We ran r2SCAN on Zr4CN [I41md, no. 109] and found that its EFG tensor eigenvalue Vzz for C is 0.62 ×10²¹ V/m², its C-site field-gradient asymmetry parameter is 0.06, its EFG tensor eigenvalue Vzz for N is -0.43 ×10²¹ V/m², its N-site field-gradient asymmetry parameter is 0.29, its N NQCC (absolute value) is 0.214 MHz and its frequency of the uppermost N NQR line is 0.176 MHz. When K2LiCoCl6 [P-3m1] is calculated with r2SCAN+U+rVV10, the electron effective mass is 2.30 m0.